Calculated properties

ordered Ga₀.₅Al₀.₅As (space group P3m1, no. 156) / GGA-PBEsol / calculated smallest valence-to-conduction band gap at the same k-point 0.706 eV
3R-AgAlO₂ / HSE06@PBE / calculated smallest valence-to-conduction band gap at the same k-point 4.164 eV
MoSSe, isolated sheet / HSE06 / calculated smallest valence-to-conduction band gap at the same k-point 2.247 eV
HgCdSe2 (space group P3m1), on the lattice of HgZnSe2 / HSE06 / calculated smallest valence-to-conduction band gap at the same k-point 0.831 eV
ordered Si₀.₅Ge₀.₅ (space group P3m1, no. 156) / LDA / calculated smallest valence-to-conduction band gap at the same k-point 0.526 eV
Al₃B₃N₅P (space group P3m1, no. 156) / HSE06 / calculated smallest valence-to-conduction band gap at the same k-point 1.948 eV
rock-salt RbBr, at 3 GPa / PW91+SOC / calculated smallest valence-to-conduction band gap at the same k-point 4.511 eV [lab value: RbBr (Fm-3m) at ambient pressure: band gap = 7.7 eV (single crystal)]
ordered In₀.₅Al₀.₅Sb (space group P4̄m2, no. 115) / GW (G0W0@LDA) / calculated smallest valence-to-conduction band gap at the same k-point 0.872 eV
YAlBN₃ (space group P3m1, no. 156) / HSE06 / calculated smallest valence-to-conduction band gap at the same k-point 2.926 eV
Hg₂BeSeTe₂ (space group I4̄m2, no. 119) / HSE06 / calculated smallest valence-to-conduction band gap at the same k-point 0.622 eV
Tl₆SiGeF₁₄ (space group Cmmm, no. 65) / revPBE / calculated smallest valence-to-conduction band gap at the same k-point 3.591 eV
cuprite (Cu₂O) / GW (G0W0@PBEsol) / calculated smallest valence-to-conduction band gap at the same k-point 1.274 eV [lab value: band gap = 2.17 eV (cuprite)]